DFT results

[PET-MAD-S 1.6 (machine-learned potential)] CdPb5S2Se4 (P1): incompressibility = 41 GPa
[PBEsol] ZrVMo2N4 (P-1, triclinic): mean atomic volume = 10.0 Å³ per atom
[PBEsol] Hg2InGa4 (C2/m): mean atomic volume = 20.9 Å³ per atom
[r2SCAN] Au2SnSb (P4/mmm, tetragonal): density ρ = 11.38 g/cm^3, avg. NN distance r_NN = 2.846 Å